With r2SCAN+U, we obtain for monoclinic TlCoGaF6 (#5) an effective mass of holes in a direction inclined at 10° to [10−1] of 15 m_e and a mh* (∥ b) of 50 m_e.
Calculations on monoclinic K3Ca2OsO6 (#12) with r²SCAN yield a hole eff. mass (a direction) of 2.9 m_e.
Calculations on monoclinic Ce2ScI6 (#12) with r2SCAN+rVV10 yield a mh* (∥ b) of 2.3 m_e, a hole eff. mass (11° from bc-plane normal) of 12 m_e and a mh* (11° from c) of 29 m_e.
With r2SCAN+rVV10, we obtain for SrS3 (Aea2) a hole eff. mass (a direction) of 0.66 m_e, a mh* (∥ b) of 0.71 m_e and a hole effective mass along c of 0.95 m_e.
Calculations on C2H4O2 (Pna21) with r2SCAN+rVV10 yield a hole effective mass along c of 4.6 m_e, a mh* (∥ b) of 9.6 m_e and a hole eff. mass (a direction) of 45 m_e.
With r²SCAN, we obtain for rhombohedral Cs2Ce(BO3)2 (#166) an effective mass of holes in the a–b plane of 1.7 m_e.
With r²SCAN, we obtain for Ba2UO5 (C2/c) a mh* (∥ b) of 1.9 m_e, a mh* (9° from c) of 14 m_e and a hole eff. mass (9° from bc-plane normal) of 27 m_e.
With r2SCAN+rVV10, we obtain for triclinic NH4BeCl3 (#1) a hole eff. mass (a direction) of 5.9 m_e and a hole effective mass mh* at 5° from the b* axis of 12 m_e.
Calculations on monoclinic Fe4(C2O4)(PO4)2·2H2O (#14) with r2SCAN+U+rVV10 yield a hole eff. mass (25° from bc-plane normal) of 32 m_e.
Calculations on tetragonal TlAcTa2O7 (#123) with r²SCAN yield an effective mass of holes in the a–b plane of 1.5 m_e and a hole effective mass along c of 5.5 m_e.
With r²SCAN, we obtain for monoclinic BaTi2TeO8 (#12) an effective mass of holes in a direction inclined at 19° to [10−1] of 1.6 m_e, a mh* (∥ b) of 1.9 m_e and an effective mass of holes in a direction inclined at 12° to [101] of 41 m_e.
With r²SCAN, we obtain for tetragonal KMgH2F (#123) an effective mass of holes in the a–b plane of 0.57 m_e and a hole effective mass along c of 2.1 m_e.
Calculations on orthorhombic ordered Cs0.5Li0.5YS2 (#63) with r2SCAN+rVV10 yield a hole effective mass along c of 0.90 m_e, a hole eff. mass (a direction) of 1.7 m_e and a mh* (∥ b) of 3.4 m_e.
Calculations on orthorhombic SrSe3 (#41) with r2SCAN+rVV10 yield a hole eff. mass (a direction) of 0.42 m_e, a mh* (∥ b) of 0.70 m_e and a hole effective mass along c of 0.93 m_e.
Calculations on tetragonal KICl4 (#140) with r2SCAN+rVV10 yield an effective mass of holes in the a–b plane of 33 m_e and a hole effective mass along c of 19 m_e.
Calculations on monoclinic Ba12FeSi3S20 (#6) with r2SCAN+rVV10 yield a hole mass 11° off the a-axis of 3.1 m_e and a mh* (11° from c*) of 13 m_e.